Calculated properties

| formula | space group | system | theory | remark | result |
|---|---|---|---|---|---|
| w-BN | - | substitutional arsenic on the nitrogen site, 1 out of 36 | HSE06 | doubtful: it includes the strain energy of another functional's geometry | substitution energy E$_{sub}$ 10.0 eV |
| Ti$_5$Te$_4$ | No. 87 | - | MACE-MPA-0 (machine-learned potential) | - | formation enthalpy -0.7 eV atom⁻¹ |